formula	symmetry	case	functional	remark	result
polar orthorhombic (Pca21) ZrO2 with Gd on 6.25% of the cation sites, Ge on 3.12% of the cation sites and compensating vacancies on 1.56% of the O sites	-	stress-free, one quasi-random Zr29Gd2GeO63 cell, single domain, axis 1 the long one and 3 along the polarization as counted from fluorite	r²SCAN+rVV10	not checked against measurements; functionals disagree widely	33 component of the piezoelectric stress tensor e -1.19 C/m²
SiMe2(NMe2)2 adsorbed on fluorinated monoclinic ZrO2(-111), with 18.0 F per nm²	-	coverage 0.75 per nm², intact	rev-vdW-DF2//r²SCAN+rVV10	not checked against measurements; the surface is metastable, as it has a lower form; a bond of the surface opens	E_ads (negative for stable adsorption) -1.82 eV
one Hf adatom on unsupported graphene with a double vacancy whose 4 dangling bonds are each capped by one H	-	at the transition state for passing through	r²SCAN+rVV10	-	absolute out-of-plane displacement from the sheet mid-plane 0.27 Å; Bader effective charge of Hf, positive for electron loss 1.80 e; μ_Hf (Hirshfeld) 0.00 μB; total spin moment M_tot 0 μB; nearest-neighbor Hf–C distance 2.07 Å; nearest-neighbor Hf–H distance 2.11 Å
CH adsorbed on Ir(111) precovered with 23.3 B per nm²	-	1.03 nm² cell	r²SCAN+rVV10//rev-vdW-DF2	the same calculation in rev-vdW-DF2 missed its lab check on clean surfaces; the surface itself rearranges; the layer rearranges into a lower form than its reference; the search may have missed a lower arrangement of the layer	formation energy (reference species: CH4(g), H2(g)) -0.27 eV; ΔE_ads relative to the clean surface (positive = weaker adsorption) -0.68 eV
wz-AlN:In,Y with 8.33% In and 8.33% Y as percentages of all cation sites	-	stress-free, one quasi-random Al40In4Y4N48 cell, single domain	r²SCAN+rVV10	-	clamped-ion piezoelectric constant e33 -0.51 C/m²; e33 − e33^(0), with e33^(0) the clamped-ion term 2.07 C/m²; clamped-ion component C33 of the elastic tensor 427 GPa
HfSiO4	I41/amd	P on Si's site next to interstitial H, charge 0, Cs symmetry, local vibrational mode: the 3rd highest of 6, a bend or wag of H across its bond to P	r²SCAN	may lie within the host's longitudinal optical band	harmonic wavenumber 1131 cm-1
ordered Hf0.5Zr0.5O2	Pc, #7	F_{O} center, an ordered alloy, in its lowest form at each charge	DD-r²SCAN	not checked against measurements	algebraically smallest eigenvalue of Pij, the elastic dipole tensor, in the +1 charge state with EF at the valence-band edge (positive if the crystal expands) -3.2 eV; middle principal elastic dipole moment at charge +1, Fermi level at VBM (sign convention: positive expands the crystal) 1.2 eV; largest elastic dipole eigenvalue at charge +1, Fermi energy at the valence-band maximum (positive if the lattice expands) 3.3 eV
α-quartz SiO2(0001) surface with a geminal silanol density of 9.7 nm⁻²	-	ordered monolayer of the aminosilane C16H34F3NSi (O-H* + R-SiMe2(NMe2) → O-SiMe2R* + HNMe2, R = 12,12,12-trifluorododecyl), 2.44 molecules per nm², 2 per cell	rev-vdW-DF2	not checked against measurements	ΔE_rxn per molecule (vs uncoated surface + gas, negative if favourable) -1.27 eV; area-normalised energy of reaction between the uncoated substrate and the vapour (negative when exothermic) -3.1 eV/nm²
amorphous InGaZnO4 of low density (4.75 g/cm³)	-	O atom (neighbours Ga at 1.83 Å (which has 4 O), Zn at 1.98 Å (4 O), In at 2.18 Å (3 O); 3.72 Å from the defect) at an O vacancy (charge 0; the missing O was bonded to 3 In; nearest metals In at 1.9 Å, In at 2.0 Å, In at 3.0 Å, Zn at 3.3 Å and In at 3.6 Å)	r²SCAN ΔSCF	not checked against measurements; a learned potential made the glass	core-electron binding energy shift ΔCEBE of O 1s from the O mean in the defect-free film -0.51 eV
gaseous CF3CH2OH	-	name: 2,2,2-trifluoroethanol	PBE0-D3(BJ)//ωB97X-D3(BJ)	-	VIE 11.51 eV; IP_ad 10.78 eV
Cl–Se pair (neutral atoms, isolated)	-	lowest electronic state found, spin-unrestricted	scalar-relativistic ωB97M-V	unlike r2SCAN's	net number of unpaired spins at a separation of 0.3 Å 1; net number of unpaired spins at a separation of 0.35 Å 1; net number of unpaired spins at a separation of 0.8 Å 1
interstitial Se inside the layer of free-standing monolayer InSe	-	-	r²SCAN+rVV10+SOC	such values missed their lab check	double donor level (2+/+) above Ev -0.43 eV; double donor level (2+/+) below Ec 2.48 eV; CTL (+2/+1) w.r.t. vacuum -6.67 eV; donor level (+/0) above Ev -0.18 eV; donor level (+/0) below Ec 2.22 eV; CTL (+1/0) w.r.t. vacuum -6.42 eV
Ru(0001) surface with a 1/4 ML p(2×2) oxygen adlayer in hcp hollow sites	-	O atom (in OH; bonded to H, and to 2 Ru of the surface) of the adsorbed product of the step H2O → OH* + H* (H2O dissociates at a bond to H), coverage 0.99 per nm²	PBEsol ΔSCF on r²SCAN+rVV10 geometries	not checked against measurements; the product may have lower forms	shift in O 1s core ionisation energy (binding energy plus adsorbate-free surface work function) relative to oxygen attached to 2 H in H2O gas -3.62 eV
an isolated pair of neutral Sc and Co atoms	-	lowest electronic state found, classical scattering by the repulsive part of the potential, Sc striking Co at rest, by laboratory energy	scalar-relativistic r²SCAN	not checked against measurements	cross-section for nuclear stopping at an energy of 176 eV 247 eV Å²; cross-section for nuclear stopping at an energy of 529 eV 464 eV Å²; cross-section for nuclear stopping at an energy of 1763 eV 858 eV Å²; cross-section for nuclear stopping at an energy of 5288 eV 1290 eV Å²
α-tin monoxide	-	F_{O} center, charge +1, atom: O with 4 Sn at 2.15 to 2.26 Å, 3.9 Å from the defect	r²SCAN	-	net Bader charge on O in the ground state -1.31 e; Bader charge difference Δq of O (defective minus pristine crystal) 0.01 e
Si(100)-(2×1) with every dimer capped by one OH and one H, the OH groups aligned on one side of the row	-	reacted SF6 (split into F4S (with no bond to the surface) and 2 × F (on Si)), coverage 0.85 per nm²	r²SCAN on r²SCAN+rVV10 geometries	other products may be lower	adsorbate-induced vacuum level shift relative to the adsorbate-free surface 0.45 eV
amidinate ligand loss Al(Me-amd)(C2H5)2* → Al(C2H5)2* + Me-amd* on mixed Al/Rh-terminated RhAl(110)	-	Me-amd: N,N'-dimethylacetamidinate	RPBE//rev-vdW-DF2	this method puts whole depositions too far uphill	reaction energy E_rxn, non-interacting separate adsorbates -0.25 eV
scission of CH3OH* into CH2OH* and H* on γ-TiAl(110) terminated by Al	-	-	harmonic transition-state theory on optB88-vdW//rev-vdW-DF2	the same calculation in rev-vdW-DF2 missed its lab check on barriers	log₁₀ of the forward rate constant kf (s⁻¹) at 200 °C -4.2; log₁₀ of the forward rate constant kf (s⁻¹) at 300 °C -1.4; log₁₀ of the forward rate constant kf (s⁻¹) at 400 °C 0.6; log10 of the reverse rate coefficient in s⁻¹ per surface site at 300 °C, for unit coverages of the reacting species -1.2; log10 of the reaction probability per gas-surface collision at 300 °C -11.3
monoclinic HfO2	P21/c	Ru on Hf's site, net spin 3 μB at charge +1 and 2 μB at charge 0	r²SCAN	from an extrapolated curve; such barriers missed their lab check, and real ones can be far lower	height of the crossing point above the initial-state minimum in the configuration coordinate diagram, electron capture at q = +1 1.99 eV
electron-induced heterolytic cleavage AsHI → AsH⁺ + I⁻ in the gas phase	-	-	r²SCAN-D4//ωB97X-D3(BJ)	not checked against measurements	thermochemical onset at 0 K 8.94 eV
indium phosphide	-	Mo_{In} center	DD-RSH-CAM	-	shortest Mo–P bond length, q = +1 2.39 Å; displacement of Mo from the lattice site in charge state +1 0.06 Å; shortest Mo–P bond length, q = 0 2.42 Å; displacement of Mo from the lattice site in charge state 0 0.06 Å
O vacancy decorated with 2 H atoms near the amorphous SiO2/amorphous InGaZnO4 interface	-	6.4 Å into the amorphous InGaZnO4 from interface 1	TASK	one site in one model; shallow levels aren't counted; the passivant doesn't stay bonded at the defect; includes a wider rearrangement of the stack; its depth differs with its charge	thermodynamically stable charge state with EF at the valence band maximum of amorphous InGaZnO4 4 e; equilibrium charge state at EF = EC in a-InGaZnO4 2 e
initially bare TiN(100), after adsorbing 11.2 Cl per nm²	-	0.71 nm² cell	r²SCAN+rVV10	a rebuilt layer, which a real surface needn't reach; from a provisional projection	mean Cl-Ti ICOHP for added chlorine bonded to 2 Ti -3.18 eV; average covalent bond order ICOBI between Cl and Ti for newly added Cl bonded to 2 Ti 0.54
HCN adsorbed on Co(0001)	-	-	rev-vdW-DF2	-	shortest C–Co bond length between adsorbate and surface 2.04 Å; shortest N–Co bond length between adsorbate and surface 1.89 Å; C–H bond length in the adsorbate 1.10 Å; C–N bond length in the adsorbate 1.32 Å
CH2C(N)CHO(ads) → CH2C(N)CO(ads) + H(ads) on the Cu(111) surface	-	-	harmonic transition-state theory on r²SCAN+rVV10//rev-vdW-DF2	the same calculation in rev-vdW-DF2 missed its lab check on barriers	log₁₀ of the forward rate constant kf (s⁻¹) at 200 °C 3.1; log₁₀ of the forward rate constant kf (s⁻¹) at 300 °C 4.9; log₁₀ of the forward rate constant kf (s⁻¹) at 400 °C 6.1; log10 of the reverse rate coefficient in s⁻¹ per surface site at 300 °C, for unit coverages of the reacting species 10.8
F-doped amorphous In-Ga-O (one F_O, In:Ga = 3:1)	-	at an O site originally bonded to Ga at 1.85 Å, In at 2.17 Å, In at 2.31 Å, In at 2.32 Å, Fermi level at the conduction band minimum, against ½F2 and ½O2	HSE06 (relaxed in HSE06)	a learned potential made the glass; not checked against measurements; one site in one model	energy of formation for charge state +1 -0.61 eV
Hf2Pd	I4/mmm, #139	-	r²SCAN + Boltzmann transport with electron-phonon scattering	this method missed its lab check	phonon-limited electrical resistivity along a at 295 K 15.9 μΩ-cm; ρc(295 K), phonon-limited 19.0 μΩ-cm; phonon-limited resistivity 3/Tr(σ) at 295 K 16.8 μΩ-cm; phonon-limited electron mean free path at 295 K, calculated as ρλ divided by the phonon-limited resistivity 7.19 nm
the reaction Cu(P(CH3)3)(Cp)* + H* → Cu(P(CH3)3)* + CpH* on Al-terminated θ-CuAl2(001)	-	-	rev-vdW-DF2	this method puts whole depositions too far uphill	reaction energy E_rxn, non-interacting separate adsorbates -1.32 eV
water-induced Si–C bond rupture in a low-κ organosilicate modeled as a Si(OH)3-CH3 cluster in aqueous solution	-	3 further explicit waters, in pure water, associative path	PBE0-D3(BJ)/SMD//B3LYP-D4	this method missed its lab check; in ωB97M-V/SMD it lies below a neighboring minimum, so is no barrier from that side	Gibbs free energy of the first transition state (Si-O bond formation and 2 H transfers) relative to the separated reactants at 25 °C 103.9 kJ mol⁻¹
HfO2 with the monoclinic P21/c structure, B acceptors on 6.25% of the cation sublattice, O-site vacancies (1.56%) providing charge compensation	-	stress-free, one quasi-random Hf30B2O63 cell	r²SCAN+rVV10	-	effective coordination number around B 3.0; mean interatomic distance from B to its bonded neighbors 1.384 Å; effective coordination number around Hf 6.6; mean interatomic distance from Hf to its bonded neighbors 2.122 Å; effective coordination number around O 3.1; mean interatomic distance from O to its bonded neighbors 2.050 Å
an isolated pair of neutral Cu and Ag atoms	-	lowest electronic state found, the interaction energy over the bare nuclei's repulsion	scalar-relativistic r²SCAN	not checked against measurements	Coulomb screening factor for atoms 2.2 Å apart -0.000207
3C-silicon carbide	-	Cl_{C} center, 3C polytype, charge +2, spin 1/2, about Td symmetry, nucleus: Si with 3 C at 1.82 Å and 1 Cl at 2.31 Å, with the most spin, mean of 4 alike	DD-PBE0 on HSE06 geometries	the cell is far too small for this state; the isotropic part lacks core polarization	²⁹Si Fermi contact term -12.9 MHz; axial component b of the ²⁹Si hyperfine tensor (A∥ = a + 2b) -6.92 MHz